Formula  Symmetry  Case  Method  Remark  Magnetic moment per atom [μ_B/atom]  measured
BaSrCaFeO6  P4/nmm, No. 129  -  r²SCAN  -  0.4  -
PbMnZnF6  P312, No. 149  -  LDA+U  -  0.6  -
RuCo2Ni  Cm, No. 8  8 GPa  optPBE-vdW  -  0.6  -
IrSeSO8  Cm  -  rev-vdW-DF2  -  0.1  -
Ta2Fe3Co  R-3m, No. 166  ↑↑↓ spin order  GGA-PBEsol  doubtful  0.0  -
KRhF6  R-3  -1% biaxial strain in the (10-10) plane  r²SCAN  -  0.2  -
MnCo2Al  Fm-3m, No. 225  +1.5% isotropic strain within the (001) plane  DFT-LDA  -  1.0  unstrained MnCo2Al (Fm-3m): saturation moment per atom = 1.01 μB (bulk)
γ-MnS  -  moments aligned in the same direction  rev-vdW-DF2  -  2.5  -